Calculated properties

r2SCAN+rVV10 gives a ferroelectric Pca2_1 Hf0.5Zr0.5O2(001) film sandwiched between N-terminated TiN(111) electrodes under short-circuit conditions (8 cation planes thick, ordered alloy, rock-salt TiN strained to fit the film, abrupt single-domain model, polarization counted from cubic fluorite, with 1/2 H added for each outermost cation at its top interface, polarized toward the top interface, at the interface that the polarization points away from) (remark: not checked against measurements; an electrode reconstructed) an areal density of contacts from the film's Zr to the electrode's Ti of 5.0 per nm², a shortest length of contacts from the film's Zr to the electrode's Ti of 3.29 Å and a mean length of contacts from the film's Zr to the electrode's Ti of 3.63 Å.
r2SCAN+rVV10 predicts that a shorted capacitor of polar (Pca21) Hf0.5Zr0.5O2 (001) on Ti-ended TiN(111) and under Nb-ended NbN(111) (8 cation planes thick, ordered alloy, rock-salt TiN and rock-salt NbN strained to fit the film, abrupt single-domain model, polarization counted from cubic fluorite, polarized away from the top interface, at the interface that the polarization points toward) (remark: not checked against measurements; an electrode reconstructed; the film became distorted at an interface; the film reconstructed here) has an areal density of contacts from the film's Zr to the electrode's Ti of 13.9 per nm², a shortest length of contacts from the film's Zr to the electrode's Ti of 2.88 Å and a mean length of contacts from the film's Zr to the electrode's Ti of 3.37 Å.